Computed values

| Compound | Space group | Method | Bader partial charge averaged over Pd sites [e] | Bader partial charge averaged over Se sites [e] | Bader partial charge averaged over Br sites [e] |
|---|---|---|---|---|---|
| PdSeBr2 | P-1 | r2SCAN+rVV10 | 0.33 | 0.20 | -0.26 |